orthorhombic Ru2Cu3Pt5Al4 [#38] | HISS | D(E) averaged from about 0.4 eV below to about 0.4 eV above E_F 0.342 states/eV per atom
CuCo2O4 [Fd-3m], neutral F interstitial, 28-atom cell | N12 | D(E) averaged from about 0.4 eV below to about 0.4 eV above E_F 0.769 states/eV per atom | degree of spin polarisation around E_F -19.14 % | total magnetic moment per cell 2.702 μB | largest single-site spin moment (m_max) 0.247 μB
Au3In4Sn2 [P-3m1], Zn substituting for Sn, 1 in 8 | optPBE-vdW | D(E) averaged from about 0.4 eV below to about 0.4 eV above E_F 0.347 states/eV per atom
hexagonal BaCuAs [#194], neutral As monovacancy (VAs), periodic cell with 24 atoms | HSE06 | D(E) averaged from about 0.4 eV below to about 0.4 eV above E_F 0.346 states/eV per atom
monoclinic Sc3Pd2Zn7 [#12], Cd substitutional on Pd (CdPd), substituted fraction x = 1/6 | r2SCAN | D(E) averaged from about 0.4 eV below to about 0.4 eV above E_F 0.661 states/eV per atom
cubic Ti6Ir7Al16 [#225], Mn substitutional on Ir (MnIr) (site 1 of 2), substituted fraction x = 1/7 | PBEsol+SOC | D(E) averaged from about 0.4 eV below to about 0.4 eV above E_F 0.588 states/eV per atom | total magnetic moment per cell 2.665 μB | largest single-site spin moment (m_max) 1.979 μB | maximum magnitude of the site-projected orbital moment 0.036 μB
hexagonal CaZnSn [#186] | r2SCAN | D(E) averaged from about 0.4 eV below to about 0.4 eV above E_F 0.099 states/eV per atom
tetragonal TiRu5Al4 [#123], neutral Al monovacancy (VAl) (site 2 of 2), periodic cell with 40 atoms | HSE06 | D(E) averaged from about 0.4 eV below to about 0.4 eV above E_F 0.567 states/eV per atom
rhombohedral Nb2V3Al [#166], Hf substitutional on vanadium (Hf_V), substituted fraction x = 1/12 | PBEsol | D(E) averaged from about 0.4 eV below to about 0.4 eV above E_F 1.023 states/eV per atom
La8RhGe5 [I-4], neutral Rh-on-La antisite (9-fold site), 28-atom cell | PBEsol | D(E) averaged from about 0.4 eV below to about 0.4 eV above E_F 0.703 states/eV per atom
trigonal NiZn2Al6 [#157], neutral antisite Ni on the Al sublattice (NiAl) (4-fold site), periodic cell with 27 atoms | r2SCAN | D(E) averaged from about 0.4 eV below to about 0.4 eV above E_F 0.348 states/eV per atom
tetragonal Fe5CoSi2 [#115] | r²SCAN+rVV10 | D(E) averaged from about 0.4 eV below to about 0.4 eV above E_F 0.593 states/eV per atom | degree of spin polarisation around E_F -28.34 % | largest single-site spin moment (m_max) 2.742 μB
CaMgScIn [F-43m] | rev-vdW-DF2 | D(E) averaged from about 0.4 eV below to about 0.4 eV above E_F 0.688 states/eV per atom
monoclinic TaWO4 [#8], neutral antisite W on the Ta sublattice (WTa), periodic cell with 36 atoms | HSE06+D3(BJ) | D(E) averaged from about 0.4 eV below to about 0.4 eV above E_F 0.134 states/eV per atom
tetragonal YFeC [#131], neutral Y monovacancy (VY), periodic cell with 24 atoms | r²SCAN+rVV10 | D(E) averaged from about 0.4 eV below to about 0.4 eV above E_F 0.500 states/eV per atom | degree of spin polarisation around E_F -42.33 % | total magnetic moment per cell 13.83 μB | largest single-site spin moment (m_max) 2.507 μB
orthorhombic TiMo3Te8 [#25] | r²SCAN+rVV10 | D(E) averaged from about 0.4 eV below to about 0.4 eV above E_F 0.425 states/eV per atom